Simulation summary

BaIrK2O5 (Immm) ((001) plane strained biaxially by +0.5%) was studied in r²SCAN, where its d_max from Ir to its first coordination shell equals 1.948 Å and its out-of-plane strain normal to (001) equals -0.255 %.
Within r²SCAN, F4Ir (Fdd2) is found to have a d_max from Ir to its first coordination shell of 2.020 Å.
AuIrS4 (P2/m) ((001) plane strained biaxially by +2.25%) was studied in HSE, where its d_max from Ir to its first coordination shell equals 2.396 Å and its out-of-plane strain normal to (001) equals -0.695 %.
Fe5Ir (Cmmm) (at 7.5 GPa) was studied in GGA-PBEsol, where its d_max from Ir to its first coordination shell equals 2.477 Å and its relative change in volume ΔV/V_0 equals -3.306 %.
Al8IrNi2PtRh4 (Imm2) was studied in r²SCAN, where its d_max from Ir to its first coordination shell equals 2.994 Å.
Ga4IrPtSr2 (Amm2) ((001) plane strained biaxially by +0.75%) was studied in r²SCAN, where its d_max from Ir to its first coordination shell equals 2.570 Å and its out-of-plane strain normal to (001) equals -0.625 %.
IrMn3RhSe8 (Cm) (P = 1 GPa) was studied in GGA-PBEsol (remark: not the ground state), where its d_max from Ir to its first coordination shell equals 2.498 Å and its relative change in volume ΔV/V_0 equals -4.762 %.
Within GGA-PBEsol, IrMnZr (Imma) is found to have a d_max from Ir to its first coordination shell of 3.023 Å.
Nb5Ir7 (Pmm2) (+2.4% biaxial strain in the (001) plane) was studied in r²SCAN, where its d_max from Ir to its first coordination shell equals 2.992 Å and its out-of-plane strain normal to (001) equals -1.976 %.
Within r²SCAN, Ir2Co3PtAl2 (Pmmm) (-0.5% biaxial strain in the (001) plane) is found to have a d_max from Ir to its first coordination shell of 2.736 Å and an out-of-plane strain normal to (001) of 0.577 %.
C4H20Cl6Ir2O6 (P-1) (P = 4 GPa) was studied in HSE06+D3, where its d_max from Ir to its first coordination shell equals 2.608 Å and its relative change in volume ΔV/V_0 equals -13.99 %.
Within GGA-PBEsol, Ir7Ni3 (C2/m) ((001) plane strained biaxially by +0.75%) is found to have a d_max from Ir to its first coordination shell of 2.698 Å and an out-of-plane strain normal to (001) of -0.611 %.
FeIrTa2V4 (Pm) (-0.5% axial strain in the [010] direction) was studied in r²SCAN, where its d_max from Ir to its first coordination shell equals 2.784 Å and its mean ε_trans equals 0.119 %.
Within r²SCAN, BaIrIn2 (Cmcm) (at 1 GPa) is found to have a d_max from Ir to its first coordination shell of 3.457 Å and a relative change in volume ΔV/V_0 of -2.113 %.
Within GGA-PBEsol, Ir3Fe (Cmcm) (+1% biaxial strain in the (001) plane) is found to have a d_max from Ir to its first coordination shell of 2.775 Å and an out-of-plane strain normal to (001) of -0.738 %.
Within r²SCAN, As6Ba3Ir3NiRu2 (F222) is found to have a d_max from Ir to its first coordination shell of 2.443 Å.
IrNiPd4 (Amm2) ((001) plane strained biaxially by -0.75%) was studied in GGA-PBEsol, where its d_max from Ir to its first coordination shell equals 2.724 Å and its out-of-plane strain normal to (001) equals 0.778 %.
Within r²SCAN, Al2CuIr (Cmme) (P = 3 GPa) is found to have a d_max from Ir to its first coordination shell of 3.141 Å and a relative change in volume ΔV/V_0 of -1.504 %.
B19 IrW (Pmma) was studied in r²SCAN, where its d_max from Ir to its first coordination shell equals 2.804 Å.
Within r²SCAN, Co3Ir2Si5 (C2/m) (-0.8% axial strain in the [100] direction) is found to have a d_max from Ir to its first coordination shell of 2.822 Å and a mean ε_trans of 0.329 %.
Within GGA-PBEsol, FeHf2Ir3 (Cmmm) (+0.75% axial strain in the [001] direction) is found to have a d_max from Ir to its first coordination shell of 2.940 Å and a mean ε_trans of -0.353 %.
Within r²SCAN, Sc6CrIr5 (Immm) is found to have a d_max from Ir to its first coordination shell of 2.820 Å.
IrNi5 (C2/m) (-1.6% axial strain in the [001] direction) was studied in GGA-PBEsol, where its d_max from Ir to its first coordination shell equals 2.513 Å and its mean ε_trans equals 0.473 %.
Within r²SCAN, IrRhSi2 (P21/m) ((010) plane strained biaxially by +1%) is found to have a d_max from Ir to its first coordination shell of 3.111 Å and an out-of-plane strain normal to (010) of -1.454 %.